Calculated properties

amorphous In-Ga-Zn oxide (In:Ga:Zn = 5:1:3), metal with a share of the trapped electrons at interstitial H (charge -1; with two electrons trapped on metals) by LAK ΔSCF on r²SCAN geometries (remark: not checked against measurements; a learned potential made the glass; most sites may ionize in a larger cell; some sites aren't minima in HSE06; most sites include a lasting rearrangement of the glass; most sites are probably less stable than at charge +1) => 1-sigma scatter of the In 3d core-electron binding energy shift (ΔCEBE) across 32 sites where the atom concerned is indium 0.29 eV